DFT-PBE predicts that KCo3Sn3 in Pmmn has a unit-cell edge length a of 4.205 angstrom, a unit-cell parameter b of 7.645 angstrom and a c lattice constant of 8.558 angstrom.